DFT results

With r²SCAN+U, we obtain for tetragonal Bi1 Mn1 O4 (I4<sub>1</sub>/a, no. 88) a hole mass (in the ab plane) of 2.3 m_e and a hole mass (along c) of 1.5 m_e.

With r²SCAN shifted to the HSE06 gap, we obtain for rhombohedral K2 O12 Rh1 Te3 (R-3m, no. 166) a refractive index at 589 nm (across c) of 1.86 and a refractive index at 589 nm (along c) of 1.53.